G0W0@r²SCAN, with spin-orbit coupling where it matters, averaged at 300 K, over all directions predicts that trigonal KNaNb$_{2}$Se$_{4}$ (#164) (start: r²SCAN, carriers: electrons) has a mean effective mass of conduction electrons from one-shot GW of 0.73 m_e.

G0W0@r²SCAN, with spin-orbit coupling where it matters, averaged at 300 K, over all directions gives triclinic HgGa$_{4}$As$_{4}$Te (#1) (start: r²SCAN, carriers: electrons) a mean effective mass of conduction electrons from one-shot GW of 0.05 m_e.